Computed values

When an In atom (bonded to 4 O and 1 H; to 5 O without the defect; 2.07 Å from the defect) at an O vacancy holding one H (charge +1; as H on metal; the missing O was bonded to 1 In, 1 Ga and 1 Zn; nearest metals Ga at 1.6 Å, In at 2.1 Å, Zn at 2.4 Å, Zn at 3.2 Å and Zn at 3.3 Å) in a-In–Ga–Zn–O with cation ratio In:Ga:Zn = 1:1:2 is calculated with HSE06 on r2SCAN geometries (remark: such values missed their lab check, which had only other elements; a learned potential made the glass), the nuclear quadrupole interaction constant C_Q(¹¹⁵In) is 325 MHz.

When gaseous GaC10H24N3, the monomer of Ga2(C6H14N3)2(Et)4 (from the crystal with space group P-1, 1 formula unit per primitive cell) is calculated with rev-vdW-DF2, the molecular dipole moment is 0.67 D.

When Sc3TlC (space group Pm-3m) (crystal structure from r2SCAN) is calculated with DFT-PBEsol (remark: its Fermi surface is small, so slight doping could change this greatly), the G/A (ballistic) across (001) is 0.0217 ×10¹⁵ S/m², the G/A (ballistic) across (110) is 0.0194 ×10¹⁵ S/m² and the G/A (ballistic) across (111) is 0.0199 ×10¹⁵ S/m².

When interstitial Mo in amorphous Ta2O5 (total charge +6, EF halfway between the band edges, sample mean over cells with the metal at each cell's lowest-energy site) is calculated with DFT-r2SCAN (remark: not checked against measurements; a learned potential made the glass), the formation energy with μ_Mo = E(bulk Mo) is -1.72 eV and the incorporation energy relative to an isolated Mo atom is -7.33 eV.

We ran transition-state theory on optB88-vdW//r2SCAN+rVV10 on the reaction O-H* + Ru(EtCp)2 → O-Ru(EtCp)* + EtCpH (Ru(EtCp)2 = bis(ethylcyclopentadienyl)ruthenium) at a full inhibitor layer of butylphosphonic acid (bound by BuPO3H2 + OH* → PC4H10O3* + H2O; 3.4 per nm²) on non-crystalline SiO2 with 4.1 surface OH groups per square nanometer (1.45 nm² surface unit cell, gas-phase pressure of 10 Pa) (remark: not checked against measurements; from a constrained structure, not a true saddle; one patch of a glass that a learned potential made; the final products' energy is unknown; the slab has a lower form; with estimated vibrations) and found that its log₁₀ of the net reaction rate per surface site (s⁻¹) at 150 °C, side reactions ignored is -82.7, its log₁₀ of the net reaction rate per surface site (s⁻¹) at 250 °C, side reactions ignored is -67.6 and its log₁₀ of the net reaction rate per surface site (s⁻¹) at 350 °C, side reactions ignored is -57.2.

We ran CCSD(T)//ωB97X-D3(BJ) on cleavage of the SiF2Br–F bond in gas-phase SiF3Br (remark: not checked against measurements) and found that its energy required to break the bond at T = 0 K is 6.90 eV.

We ran HSE06 on r2SCAN geometries on an O vacancy (charge +1; the missing O was bonded to 2 Ga and 1 Zn; nearest metals Ga at 1.7 Å, Ga at 1.9 Å, Zn at 2.3 Å, Ga at 3.6 Å and In at 3.8 Å) in low-density a-InGaZnO4 (ρ = 4.75 g/cm³) (remark: not checked against measurements; a learned potential made the glass; this form is never the stable one in HSE06) and found that its rms width of the whole ESR spectrum from In, Ga and H hyperfine coupling is 53.1 mT, its RMS field spread σB of the whole In, Ga and H EPR hyperfine pattern about its center of gravity (largest single-nucleus contribution excluded) is 32.0 mT and its spin-density participation ratio normalised to a cell of about 170 atoms is 0.050.

When the reaction MoCl5 → MoCl4* + Cl* at a full inhibitor layer of 1,2,4-triazole (bound by triazole → C2H3N3*; 2.6 per nm²) on clean Mo(110) surface (cell footprint 1.54 nm²) is calculated with r2SCAN+rVV10 (remark: not checked against measurements), the E(adsorbed products) − E(separated reactants) is -3.92 eV.

We ran HSE06-D3(BJ)//r2SCAN+rVV10 on the etch step (*Ge)2(*GeH)GeH + HF(g) + NH3(g) → (*Ge)2(*GeH)GeF + H2(g) + NH3(g) (HF replacing H, with NH3 as the proton's relay) on Ge(100)-(2×1), with one H on each dimer atom (1.28 nm² cell) (remark: its k-points omit Γ, so the gap may be too wide) and found that its vacuum-aligned lowest unoccupied level of the product slab, free of gaseous products is -3.66 eV.

We ran ωB97M-V//PBE0-D3(BJ) in PySCF on the gas-phase reaction B(OH) → B + OH (remark: not checked against measurements) and found that its bond-breaking enthalpy at 298 K is 665.6 kJ mol⁻¹.

When a single W adatom on one layer of pseudomorphic Nb on Ta(110) is calculated with DFT-PBEsol (remark: the same calculation in r2SCAN+rVV10 missed its lab check on metal adatoms; the added element's arrangement is assumed), the energy of adsorption from the free atom (negative for stable adsorption) is -6.723 eV.

When AlB2-type MgB2 (space group P6/mmm) is calculated with TASK (remark: not checked against measurements), the (ρ₀λ)_a, constant mean free path is 8.66 ×10⁻¹⁶ Ω m², the product of bulk resistivity and electron mean free path for current along c, with constant mean free path is 12.2 ×10⁻¹⁶ Ω m² and the directionally averaged resistivity–mean free path product, constant-λ approximation is 9.59 ×10⁻¹⁶ Ω m².